First-principles data

- Cu (Fm-3m), W-W pair (W on Cu's site), 108-site supercell, 3.64 Å apart, on lattice sites 3.57 Å apart, sharing 4 host neighbours: DFT-r2SCAN atomic magnetic moment of tungsten 0.00 μ_B
- Ru (ruthenium) (P63/mmc), W solute atom at the (0001) surface, unreconstructed, with the B step (close-packed, with a triangular microfacet), on the vicinal (01-19) surface with terraces 10.5 Å wide on average, between A and B steps in turn, one W per 8.1 Å of step, with W as an adatom on the terrace, in an hcp hollow: DFT-PBEsol atomic magnetic moment of tungsten 0.0 μ_B